## SnS2, two-dimensional crystal, double layer, interlayer rotation 180°, S–S eclipsed across the interface
LDA results
interlayer binding energy of the bilayer: 0.062 J/m2

## InGaSe2, two-dimensional crystal, parallel bilayer, Se-on-Ga stacking
PBE+D3(BJ) results
interlayer binding energy of the bilayer: 0.295 J/m2

## Bi2Se3, two-dimensional crystal, double layer, interlayer rotation 180°, Se–Se eclipsed across the interface
PBE+D4 results
interlayer binding energy of the bilayer: 0.204 J/m2

## InS, two-dimensional crystal, bilayer, one layer rotated by 180°, S directly above In
PBE+D3(BJ) results
interlayer binding energy of the bilayer: 0.285 J/m2

## WS2, two-dimensional crystal, bilayer, parallel stacking, S over S
rev-vdW-DF2 results
interlayer binding energy of the bilayer: 0.230 J/m2

## SnSe2, two-dimensional crystal, bilayer, parallel stacking, Se above subsurface Se
PBE+D3(BJ) results
interlayer binding energy of the bilayer: 0.349 J/m2

## InGaTe2, two-dimensional crystal, bilayer, one layer rotated by 180°, Te directly above In
PBE+D3(BJ) results
interlayer binding energy of the bilayer: 0.301 J/m2

## C, two-dimensional crystal, bilayer, parallel stacking, C over C
rev-vdW-DF2 results
remark: doubtful
interlayer binding energy of the bilayer: 0.315 J/m2